First-principles data

When O migration by the interstitial mechanism in Cu (space group Fm-3m) (under 1 bar each of H2O and H2, as if the solution stayed dilute and no compound formed) is calculated with r2SCAN + harmonic transition-state theory (remark: this method missed its lab check on diffusivities), the log10 of the permeability in atoms/(m s) (100 °C) is -19.5, the log10 of the permeability in atoms/(m s) (400 °C) is -1.6 and the log10 of the permeability in atoms/(m s) (800 °C) is 6.8.
When randomly placed Al atoms on Ta sites in TaN (space group P-6m2) (2.9 per 100 lattice sites, or 6% of the Ta sites) is calculated with PBEsol, the shortest distance from Al to the nearest Al is 4.03 Å, the shortest distance from Al to the nearest Ta is 2.81 Å, the shortest distance from Al to the nearest N is 2.16 Å, the shortest distance from Ta to the nearest Ta is 2.85 Å, the shortest distance from Ta to the nearest N is 2.18 Å and the shortest distance from N to the nearest N is 2.81 Å.
When an isolated Pt adatom on single-layer WS2 (unreacted with the surface) is calculated with PBEsol (remark: the same calculation in r2SCAN+rVV10 missed its lab check; the program warned about an electronic state), the binding energy against the free atom (positive if bound) is 3.33 eV.
When a 4-layer stack of H-MoTe2 in AbA CaC AcA CbC stacking (site order: bottom to top, uppercase = anion) is calculated with r2SCAN+rVV10 (remark: not checked against measurements), the share of the conduction band minimum on layer 1 from the bottom is 10 %, the share of the conduction band minimum on layer 2 from the bottom is 40 %, the share of the conduction band minimum on layer 3 from the bottom is 40 % and the share of the conduction band minimum on layer 4 from the bottom is 10 %.
We ran B3LYP-D4/C-PCM on the intermediate in the aqueous cleavage of the Si-O bond of Si(OSi(OH)3)2F-OSi(OH)3 (a cluster model of SiO2) by H3PO4 (3 further explicit waters, etchant at 1 mol/L, associative path; at this point: adduct) and found that its Si-O distance (bond to the leaving group) is 1.653 Å.
When the band of the rock of NH2 bonded to Si (one mode per cell) at the reacting site after the step N-H* + SiMe3Cl → N-SiMe2Cl* + CH4 on NH2/NH-terminated β-Si3N4(0001) (6.0 NH2 nm⁻², 6.0 NH nm⁻²) (A_cell = 1.5 nm²) is calculated with PBEsol (remark: such values missed their lab check in r2SCAN+rVV10; the product may have lower forms; less sure, as it couples to atoms that were held), the harmonic wavenumber is 879 cm-1.
When the (Zn(Al)–C(Al)) defect complex in alpha-aluminum oxide (C1-symmetric defect with net charge +2) is calculated with HSE06 at r2SCAN's lattice, the mean distance from C to 3 O neighbours (for the defect's C) is 1.290 Å.
When tetrakis(dimethylamido)hafnium adsorbed on a full inhibitor layer of butylphosphonic acid (bound by BuPO3H2 + OH* → PC4H10O3* + H2O; 5.6 per nm²), less one molecule per cell, on Cu2O(100) with 5.6 bridging OH per nm² (a model of copper's native oxide) (1.43 nm² cell, gas at 10 Pa) is calculated with transition-state theory on rev-vdW-DF2//r2SCAN+rVV10 (remark: not checked against measurements; the reference layer relaxed to a lower form; with estimated vibrations), the log10 of the equilibrium fractional coverage by the intact molecule, ignoring reactions (250 °C) is -10.0.
When the reaction H* + H* → H2(g) (recombinative desorption) at the two atoms of one dimer (Si-H and Si-H) on hydrogen-passivated silicon (001) 2×1 surface with one buried Sn atom just under the reaction site (lateral cell area of 2.36 nm²) is calculated with RPBE//r2SCAN+rVV10 (remark: r2SCAN+rVV10 missed its lab check on barriers), the activation barrier is 2.44 eV and the reverse barrier (from the adsorbed products) is 0.69 eV.
When CH3N(C)CH3 adsorbed on NiAl(110) exposing both Al and Ni atoms is calculated with rev-vdW-DF2, the net Bader charge on the adsorbate is -0.68 e, the work function change on adsorption (one adsorbate per 0.94 nm²) is -1.04 eV and the highest harmonic wavenumber of the adsorbate is 3033 cm-1.
When a single gas-phase pair of neutral N and Ca atoms (state: lowest found, energy reference: free atoms) is calculated with scalar-relativistic LDA (remark: not checked against measurements), the interaction energy (1.5 Å apart) is -1.109 eV, the interaction energy (1.6 Å apart) is -2.023 eV and the interaction energy (1.8 Å apart) is -2.670 eV.
We ran ωB97M-V//ωB97X-D3(BJ) on the reactant complex of the gas-phase reaction HfCpCl3 + SiH3NHSiH3 → Hf(N(SiH3)2)CpCl2 + HCl (singlet; second reactant: a molecular model of an imide bridge; surface modeled: silicon nitride) (remark: not checked against measurements) and found that its enthalpy at 298 K relative to the separated reactants is -36.0 kJ/mol.
We ran r2SCAN ΔSCF on r2SCAN+rVV10 geometries on a Cl atom (in Cl4Mo; bonded to Mo, and to Ru of the surface; one of 2 alike) of reacted MoCl5 (split into Cl4Mo (on Al and Ru) and Cl (on Al and Ru)) on bare RuAl(110) (coverage 1.00 per nm²) (remark: not checked against measurements; other products may be lower) and found that its core-level Cl 2p3/2 binding-energy shift (relative to Cl bonded to H in gaseous HCl, after adding the adsorbate-free surface's work function) is -4.14 eV, its initial-state part of the Cl 2p3/2 shift (relative to Cl bonded to H in gaseous HCl, after adding the adsorbate-free surface's work function) is 0.01 eV and its final-state (screening) part of the Cl 2p3/2 shift (relative to Cl bonded to H in gaseous HCl, after adding the adsorbate-free surface's work function) is -4.15 eV.
When an O atom (bonded to 2 Ga and 1 Zn at 1.83 to 2.06 Å) in a-In–Ga–Zn–O with cation ratio In:Ga:Zn = 2:3:1 (pristine structure from quench run 1) is calculated with HSE06 on r2SCAN geometries (remark: such values missed their lab check; a learned potential made the glass), the quadrupole coupling C_Q of ¹⁷O is 5.79 MHz.
When an O atom (bonded to 4 Ga; 3.25 Å from the defect) at interstitial H (charge -1; as a hydroxyl; nearest metals Ga at 2.3 Å, Ga at 2.5 Å, Ga at 2.6 Å, Ga at 2.9 Å and Ga at 3.2 Å) in am-Ga2O3 is calculated with HSE06 on r2SCAN geometries (remark: such values missed their lab check; a learned potential made the glass; metals trap two of the electrons, and in HSE06 such forms are almost never as stable as charge +1; includes a lasting rearrangement of the glass), the quadrupole coupling C_Q of ¹⁷O is -1.99 MHz.
We ran ωB97M-V//ωB97X-D3(BJ) on the formation of GeCl and HCl from GeCl2 and a free H atom via gas-phase abstraction and found that its Eckart tunneling factor at the highest transition state (100 °C) is 1, its Eckart tunneling factor at the highest transition state (200 °C) is 1, its Eckart tunneling factor at the highest transition state (300 °C) is 1 and its Eckart tunneling factor at the highest transition state (400 °C) is 1.
We ran vdW-DF2 on SiH2(NHtBu)2 adsorbed on bare W(110) (coverage 0.67 per nm², intact) and found that its shortest bond from adsorbate Si to surface W is 2.63 Å.
When SiH4 on amorphous SiO2 (4.1 F per nm²) (not dissociated, surface concentration 0.69E14 cm-2) is calculated with r2SCAN+rVV10 (remark: one small patch, and a learned potential made the glass; the surface is metastable, as it has a lower form), the deformation energy of the surface is 0.00 eV, the deformation energy of the adsorbate is 0.00 eV, the interaction energy of the deformed adsorbate and surface is -0.27 eV, the nonlocal dispersion term of the adsorption energy is -0.20 eV, the zero-point energy change on adsorption is 0.04 eV and the highest harmonic wavenumber of the adsorbate is 2264 cm-1.
When the reaction Ni(cyclo[C(CHCH3)CHCHCHCH])* → Ni* + cyclo[C(CHCH3)CHCHCHCH]* on Ni-terminated δ-Ni2Si(100) (axes b < a < c) is calculated with rev-vdW-DF2, the Ni-C distance in the transition state (breaking bond) is 2.69 Å, the magnitude of the transition state's imaginary frequency (rigid slab) is 49 cm-1, the net Bader charge on the adsorbate in the transition state is -0.35 e and the zero-point correction to the forward barrier is -0.03 eV.
When the reaction ScCpCl* → Sc(Cp)* + Cl* on Sc/Si-terminated ScSi(010) (axes c < a < b) is calculated with rev-vdW-DF2 (remark: the program warned about an electronic state), the Sc-Cl distance in the transition state (breaking bond) is 3.87 Å, the magnitude of the transition state's imaginary frequency (rigid slab) is 18 cm-1, the net Bader charge on the adsorbate in the transition state is -0.46 e and the zero-point correction to the forward barrier is 0.01 eV.
We ran dielectric-dependent range-separated hybrid r2SCAN on titanium ad-atom on a free-standing InSe sheet one layer thick and found that its most stable charge with Fermi level in mid gap is 1 e, its highest stable charge is 2 e and its lowest stable charge is -1 e.
When an O atom (bonded to 2 In and 1 Ga; 3.72 Å from the defect) at interstitial H (charge +1; as a hydroxyl; nearest metals Zn at 2.3 Å, In at 2.4 Å, Ga at 2.5 Å, Zn at 2.7 Å and In at 3.0 Å) in amorphous In-Ga-Zn oxide (In:Ga:Zn = 4:2:3) is calculated with r2SCAN (remark: not checked against measurements; a learned potential made the glass; includes a lasting rearrangement of the glass; without the cell's charged background, about 0.2 eV higher per unit of positive charge; with the core hole its sign may differ), the initial-state O 1s binding-energy shift (relative to its element's mean in the defect-free film) is -0.30 eV and the initial-state O 1s binding-energy shift (relative to the same atom without the defect) is 0.00 eV.
We ran r2SCAN on an In atom (bonded to 6 O at 2.10 to 2.41 Å) (the higher in coupling of 2 such) in amorphous In-Ga-O with In:Ga = 3:1 (pristine structure from quench run 4) (remark: such values missed their lab check, which had only other elements; a learned potential made the glass) and found that its quadrupole coupling C_Q of ¹¹⁵In is 159 MHz and its field-gradient asymmetry η is 0.69.
We ran scalar-relativistic r2SCAN on a single gas-phase pair of neutral F and Kr atoms (different orbitals for different spins, lowest state found) and found that its expectation value of S² (0.15 Å apart) is 3.75, its expectation value of S² (0.2 Å apart) is 3.75, its expectation value of S² (0.25 Å apart) is 0.75, its expectation value of S² (0.3 Å apart) is 0.75, its expectation value of S² (0.35 Å apart) is 0.76 and its expectation value of S² (0.4 Å apart) is 0.76.
When V2AlC MAX phase (space group P63/mmc) is calculated with r2SCAN + Boltzmann transport (remark: this method missed its lab check), the phonon-limited resistivity at 295 K (along a) is 13.9 μΩ cm, the phonon-limited resistivity at 295 K (along c) is 60.8 μΩ cm and the phonon-limited resistivity at 295 K (averaged over directions) is 18.7 μΩ cm.
When solid Al2(C7H10NO)2(Me)4 (C7H10NO has SMILES [O-]N=C1CC2CCC1C2) (molecular solid, space group: C2/c, formula units per primitive cell: 2) is calculated with rev-vdW-DF2, the density is 1.220 g/cm³ and the lattice constant along the unique axis is 8.191 Å.
When the (H(i)–Sn(Ga)) defect complex in IGZO (space group P2/m) (ordered cation arrangement, net magnetization 1 μB (q = +1), 0 μB (q = 0), local-minimum rather than ground-state structure for q = 0) is calculated with HISS (remark: one charge is never the lowest (negative U); the pair isn't bound at some charges; such values missed their lab check), the relaxation energy (charge +1, from the geometry of charge 0) is 1.55 eV.
When an O atom (bonded to 2 In and 1 Ga; 2.68 Å from the defect) at an O vacancy holding one H (charge +1; as H on metal; the missing O was bonded to 4 In; nearest metals In at 2.1 Å, In at 2.2 Å, In at 2.3 Å, Ga at 3.3 Å and In at 3.6 Å) in amorphous In-Ga-O with In:Ga = 1:2 is calculated with r2SCAN (remark: such values missed their lab check; a learned potential made the glass), the quadrupole coupling C_Q of ¹⁷O is 3.97 MHz and the field-gradient asymmetry η is 0.55.
We ran r2SCAN on the (V(O)–C(O)) defect complex in m-zirconium dioxide (defect charge -2, O site with CN = 4, host d(O–Zr) = 2.15–2.27 Å) (remark: such values missed their lab check, which had only other elements) and found that its initial-state Zr 3d binding-energy shift from the perfect crystal (one atom 1.7 Å from the defect's centre) is -1.38 eV, its initial-state Zr 3d binding-energy shift from the perfect crystal (one atom 1.8 Å from the defect's centre) is -1.56 eV, its initial-state Zr 3d binding-energy shift from the perfect crystal (one atom 2.9 Å from the defect's centre, the lower in value of 2 sorts there) is -1.04 eV, its initial-state Zr 3d binding-energy shift from the perfect crystal (one atom 2.9 Å from the defect's centre, the higher in value of 2 sorts there) is -0.79 eV, its initial-state Zr 3d binding-energy shift from the perfect crystal (one atom 3.2 Å from the defect's centre) is -0.87 eV and its initial-state Zr 3d binding-energy shift from the perfect crystal (one atom 3.3 Å from the defect's centre) is -0.50 eV.
We ran CCSD(T)//ωB97X-D3(BJ) on gaseous Sb(SiH3)3 (name: tris(silyl)antimony) (remark: not checked against measurements) and found that its vertical ionization energy is 8.90 eV, its adiabatic ionization energy is 7.85 eV, its adiabatic electron affinity is 0.27 eV and its anion vertical detachment energy is 1.43 eV.
When Ca7Ni4Sn13 (space group P4/m) (r2SCAN-optimized geometry) is calculated with r2SCAN, the product ρλ of resistivity and mean free path (constant mean free path, along a) is 45.9 ×10⁻¹⁶ Ω m², the product ρλ of resistivity and mean free path (constant mean free path, along c) is 16.3 ×10⁻¹⁶ Ω m² and the product ρλ of resistivity and mean free path (constant mean free path, from the conductivity's mean over directions) is 28.6 ×10⁻¹⁶ Ω m².
We ran r2SCAN+rVV10 + spin-orbit coupling on a vacancy on an inner site of N in free-standing monolayer WSi2N4 (remark: such values missed their lab check) and found that its transition level above valence band (+1/0) is 0.62 eV, its transition level below conduction band (+1/0) is 1.61 eV, its transition level relative to the vacuum level (+1/0) is -4.60 eV, its transition level above valence band (0/-1) is 1.55 eV, its transition level below conduction band (0/-1) is 0.68 eV and its transition level relative to the vacuum level (0/-1) is -3.66 eV.